DFT results

NbSnSe4, sheet
functional: DFT-LDA
near-Fermi-level density of states (DOS, window half-width ≈ 0.2 eV): 0.435 states/eV per atom

TiSi2 [Fm-3m]
functional: DFT (PBE)
near-Fermi-level density of states (DOS, window half-width ≈ 0.2 eV): 1.142 states/eV per atom
Fermi velocity averaged over the Fermi surface: 3.407 10⁵ m/s
largest single-site spin moment (m_max): 0.037 μB

TiMoSi2 [P21/m]
functional: DFT-LDA
near-Fermi-level density of states (DOS, window half-width ≈ 0.2 eV): 0.554 states/eV per atom

NaBaIn2GaP4 [P-42m], -3% uniaxial strain along [001]
functional: DFT (PBE)
remark: doubtful
near-Fermi-level density of states (DOS, window half-width ≈ 0.2 eV): 0.050 states/eV per atom